First-principles data

HSE06 gives a slab cut parallel to the (001) plane of LaPdGe2 (~9 Å thick, outermost La replaced by Lu) a calculated band gap E_g of 0.00 eV.
HSE12 predicts that the (010) facet of KCl2 in C2/m, #12 (film thickness 6.5 Å) has a calculated band gap E_g of 4.39 eV.
HSE06 gives the (100) facet of BeHgZnS3 in Imm2, #44 (film thickness 7.4 Å) a calculated band gap E_g of 2.29 eV.
HSE06 gives the (001) surface of LaO3 in Cmcm (10.4 Å film) a calculated band gap E_g of 0.00 eV.
r2SCAN+SOC predicts that the (100) facet of ZrAuCu in I4mm, #107 (film thickness 8.5 Å) has a calculated band gap E_g of 0.00 eV.
HISS predicts that the (010) facet of Sr2Cu in Pnma, #62 (film thickness 4.3 Å) has a calculated band gap E_g of 0.00 eV.
HSE06 predicts that the (001) facet of CaIrP in P2_13, #198 (film thickness 12.3 Å) has a calculated band gap E_g of 0.00 eV.
HSE06 predicts that MgLaCu2 in P6_3/mmc, #194 has a calculated band gap E_g of 0.00 eV.
HISS+SOC gives the (100) facet of In6Ga2Bi in C2/m, #12 (film thickness 9.6 Å) a calculated band gap E_g of 0.00 eV.
AM05 gives BeZnCd4Te6 in Cm, #8 a calculated band gap E_g of 1.07 eV.
r2SCAN+rVV10 gives the (0001) facet of CrPt3 in P6_3/mmc, #194 (film thickness 4.5 Å) a calculated band gap E_g of 0.00 eV.
r2SCAN-L gives HfZr3Nb in P-1, #2 a calculated band gap E_g of 0.00 eV.